Computed values

## Se₃Tl₂Zr (P2₁/m), (010)-oriented surface, 6.0 Å thick
r2SCAN+rVV10 results
IP: 5.54 eV

## HfS₉SeSn₄, neutral vacant S site (VS) (site 9 of 9) in a sheet, 30 atoms per supercell
optB88-vdW results
IP: 5.82 eV

## AgGaS₄Zn₂, slab model of the (100) surface, thickness ≈ 11 Å, indexed as {110} in the underlying tetragonal cell, O substituted for the outermost S
GGA-PBEsol results
IP: 6.54 eV

## SrS2O6 (R3), sheet, 4 layers
rVV10 results
remark: doubtful
IP: 7.98 eV

## AsIn₅P₄ (I-4), (100)-oriented surface, 14.0 Å thick
HSE results
IP: 4.83 eV

## AlN₂Y (Pna2₁), (100)-oriented surface, 11.9 Å thick
LDA results
IP: 3.51 eV

## F₆InRh (C2/m), free-standing 2D crystal, 3L
HSE12 results
IP: 9.48 eV

## H₂LiN, Ni incorporated on the Li sublattice (NiLi) in a sheet, 12.5% Ni doping
HSE12s results
remark: doubtful: the cells may differ in a second way, such as a distortion that only some of them made, so their differences needn't come from the stated change
IP: 4.09 eV

## Lu2CAt2 (P-3m1), sheet, 2 layers
rev-vdW-DF2 results
IP: 4.22 eV

## scandium aluminate, slab model of the (010) surface, ca. 8 Å thick, in the ordered crystal's own setting, outermost Sc sites occupied by Ga
r²SCAN results
IP: 6.65 eV

## AsBiS₃ (Pnma), (001)-oriented surface, 19.5 Å thick
r²SCAN results
IP: 5.67 eV

## Al₃O₆Y, slab model of the (100) surface, ca. 10 Å thick, in the ordered crystal's own setting, outermost Al sites occupied by Lu
MS1 results
IP: 2.01 eV